- ordered Mo₀.₅W₀.₅Co₂ [No. 216]: DFT (PBEsol) density of states within about 0.2 eV of the Fermi level 1.682 states/eV per atom, spin polarisation near the Fermi level -12.04 %, largest spin moment on one atom 0.357 μB
- B₃AsSb₂ [No. 119]: DFT (PBE) lowest optical phonon at the zone centre (negative if imaginary) 117.5 cm⁻¹
- SrAl₂PbO₆ [No. 123]: DFT (PBEsol) density of states within about 0.2 eV of the Fermi level 0.680 states/eV per atom
- Si3C [P-4m2], +3.6% biaxial strain in the (001) plane, other dimensions held: DFT (PBEsol) density of states within about 0.2 eV of the Fermi level 0.093 states/eV per atom, energy relative to the unstrained cell 31.56 meV/atom, mean in-plane stress, positive in tension 9.051 GPa